First-principles data

β-Si3N4(0001) with 6.0 NH2 and 6.0 NH per nm², etch step (*N)2(*NH)SiF + HF(g) + H2O(g) → (*N)2SiF2···*NH2 + H2O(g) (HF adding across the Si-N back bond (to *NH), with H2O as the proton's relay; biaxially strained by -4%), 1.38 nm² cell
functional: RPBE//r2SCAN+rVV10
remark: not checked against measurements
combined adsorption energy E$_{ads}$ of both molecules in the pre-reaction complex (negative if favourable): -0.62 eV

fluorine-covered α-cristobalite SiO$_2$(101) at 4.9 F atoms/nm², etch step (*O)2SiF2 + HF(g) + NH3(g) → (*O)SiF3 + *OH + NH3(g) (HF breaking the Si-O back bond, with NH3 as the proton's relay; once the site has reacted with 1 HF), periodic slab with a lateral area of 1.63 nm²
functional: HSE06-D3(BJ)//r2SCAN+rVV10
remark: not checked against measurements
combined adsorption energy E$_{ads}$ of both molecules in the pre-reaction complex (negative if favourable): -1.00 eV
energy of reaction for infinitely separated reactants and products: -0.25 eV
overall reaction energy at the best site identified (reactants and products both separated): -0.40 eV
energy of reaction from infinitely separated reactants to surface-bound products prior to desorption: -1.11 eV
desorption energy E$_{des}$ of the volatile product: 0.86 eV

slab of Si(111) whose top-layer atoms are each capped with one H, etch step (*Si)GeCl3 + HF(g) + H2O(g) → *SiH + GeCl3F(g) + H2O(g) (HF breaking the last Ge-Si back bond, with H2O as the proton's relay), periodic slab with a lateral area of 1.15 nm²
functional: rev-vdW-DF2//r2SCAN+rVV10
remark: not checked against measurements
combined adsorption energy E$_{ads}$ of both molecules in the pre-reaction complex (negative if favourable): -0.80 eV
energy of reaction for infinitely separated reactants and products: 0.43 eV
energy of reaction from infinitely separated reactants to surface-bound products prior to desorption: -0.04 eV
ΔE for desorbing both volatile reaction products: 0.47 eV